Within r2SCAN, cubic Lu2O7Pb2 (space group Fd-3m) is found to have a formation enthalpy of -2.25 eV atom⁻¹.
Within HSE06, triclinic ClI18IrLi2O14Y14 (space group P-1) is found to have a calculated bandgap of 2.17 eV.
Within r2SCAN, the point defect V(O)^{0} in orthorhombic O16Ru7Ti (space group Immm) (O-rich chemical potentials) is found to have a formation energy E_f of 3.55 eV.
tetragonal InN2Ti2 (space group P4/nmm) was studied in r2SCAN, where its formation enthalpy equals -1.42 eV atom⁻¹.
trigonal C3NTa3Zr2 (space group P3m1) was studied in r2SCAN, where its mass density equals 11.30 g/cm^3, its signed distance to the hull of all other phases (positive above) equals 3 meV per atom, its atomization energy per atom equals 8.06 eV atom⁻¹ and its Fermi-level density of states equals 0.21 per eV per atom.
Within r2SCAN, the (110) surface of L12 Fe3Pt (space group Pm-3m) is found to have a specific surface energy of 2.15 J/m².
Within r2SCAN, cubic S3SbSc3 (space group I4_132) is found to have a formation enthalpy of -1.82 eV atom⁻¹.
PbGe3O8 (space group P-3m1) was studied in HSE06, where its calculated lowest direct bandgap equals 2.83 eV and its calculated band gap in the presence of spin-orbit coupling equals 2.68 eV.
Within r2SCAN+U, orthorhombic CaO4V3 (space group Cmmm) is found to have a largest atomic magnetic moment of 2.23 μB, a net magnetization of 0.00 T and an energy advantage of parallel spin alignment over the best alternative arrangement of -226 meV per magnetic atom.
orthorhombic B2FeY (space group Pnma) was studied in r2SCAN, where its formation enthalpy equals -0.42 eV atom⁻¹.
Within r2SCAN, Cs2Cu3Se4 (space group C2/m) is found to have a compression modulus of 27 GPa.
Within r2SCAN, the (01-18) surface of TaNi (space group R-3m) is found to have a specific surface energy of 2.84 J/m².
monoclinic tritin tetroxide (space group P2_1/c) was studied in r2SCAN+rVV10, where its formation enthalpy equals -1.65 eV atom⁻¹.
Within r2SCAN+rVV10, tetragonal B5KSi (space group P4mm) is found to have a net magnetic moment μ of 0.00 μB per atom.
Within r2SCAN, tetragonal NaOs6Si6Sr2Y2 (space group I4/mmm) is found to have an average surface energy of the equilibrium crystal shape of 0.68 J/m², a Wulff area fraction of the main facet family of 74 %, a flatness of the equilibrium crystal shape of 5.48, an elongation of the equilibrium morphology of 1, a particle sphericity from the Wulff construction of 0.60 and an E_f of a 5 nm nanoparticle of -0.455 eV atom⁻¹.
Within r2SCAN, triclinic N3TiV12 (space group P-1) is found to have a volume per atom of 12.0 Å3/atom.
Within optB86b-vdW, LaHgBi (space group P4/nmm) is found to have a volume per atom of 30.9 Å3/atom.
Zr4N5 (space group C2/m) (no spin) was studied in r2SCAN, where its mass density equals 5.65 g/cm^3, its atomization energy per atom equals 6.93 eV atom⁻¹ and its Fermi-level density of states equals 0.136 per eV per atom.
Within HSE06, 2H-SiC (space group P63mc) is found to have a calculated bandgap of 3.16 eV. As measured, it has a band gap of 3.2 eV (2H).
W5B2S (space group I4/mcm) was studied in r2SCAN, where its mass density equals 16.22 g/cm^3, its signed distance to the hull of all other phases (positive above) equals 418 meV per atom, its atomization energy per atom equals 6.85 eV atom⁻¹ and its Fermi-level density of states equals 0.58 per eV per atom.
The (211) surface of orthorhombic CoGeO5Y (space group Pbam) (spin polarization neglected) was studied in r2SCAN, where its specific surface energy equals 1.63 J/m².
Within r2SCAN, triclinic BaBi2O4 (space group P1) is found to have a calculated lowest direct bandgap of 2.29 eV.
monoclinic GaGe2NdO7 (space group P2_1/c) was studied in HSE06 (remark: 4f levels left out), where its calculated bandgap equals 4.97 eV.
Within HSE06, tetragonal Au2BeO4 (space group I4_1/a) is found to have a calculated lowest direct bandgap of 3.00 eV and a calculated band gap in the presence of spin-orbit coupling of 2.47 eV.